r²SCAN's bands fitted to HSE06's (with spin-orbit coupling) gives CsAu3S2 in P-3m1 (temperature: 900, bands: hse06, carriers: holes, doping: 19) a band gap of the bands used, in HSE06 with spin-orbit coupling of 2.70 eV.
r²SCAN's bands fitted to HSE06's (with spin-orbit coupling) predicts that pyrite-type ZnSe2 (temperature: 900, bands: hse06, carriers: electrons, doping: 19) has a band gap of the bands used, in HSE06 with spin-orbit coupling of 1.64 eV.
r²SCAN's bands fitted to HSE06's (with spin-orbit coupling) gives AgAuInAlTe4 in I-4, No. 82 (temperature: 300, bands: hse06, carriers: electrons, doping: 19) a band gap of the bands used, in HSE06 with spin-orbit coupling of 1.03 eV.
r²SCAN's bands fitted to HSE06's (with spin-orbit coupling) gives MgTe in Fm-3m (temperature: 900, bands: hse06, carriers: electrons, doping: 19) a band gap of the bands used, in HSE06 with spin-orbit coupling of 0.77 eV.
r²SCAN's bands fitted to HSE06's (with spin-orbit coupling) gives ordered Mg0.5Cd0.5Te2 in R-3, No. 148 (temperature: 900, bands: hse06, carriers: electrons, doping: 19) a band gap of the bands used, in HSE06 with spin-orbit coupling of 1.34 eV.